| Crystal | Space group | Case | Method | Remark | Height of the crossing point above the initial-state minimum in the configuration coordinate diagram, hole capture at q = +2 [eV] | Nonradiative hole capture barrier in the Marcus approximation, charge state +2 before capture [eV] |
|---|---|---|---|---|---|---|
| monoclinic HfO$_{2}$ | P2$_{1}$/c, no. 14 | (Nb$_{Hf}$–V$_{O}$) defect complex, 3-coordinate O site, mean O–Hf bond length 2.08 Å, spin-only moments 0 μB (charge +3) and 1 μB (charge +2) | HSE06 | the pair isn't bound at some charges; the host also self-traps holes; such barriers missed their lab check, and real ones can be far lower | 1.07 | 0.86 |